Calculated properties

[HSE06] Ge5SSe4 (I4/m) (remark: doubtful: it includes the strain energy of another functional's geometry): E_form = -0.13 eV per atom
[HSE06] RhCu4Ag4 (I4/mmm): E_form = 0.12 eV per atom
[PBEsol] Mg3Y3PtAgAl (P-6): E_form = -0.53 eV per atom
[r2SCAN] Fe3B2 (P4/mbm) (remark: doubtful: it includes the strain energy of another functional's geometry): E_form = -0.20 eV per atom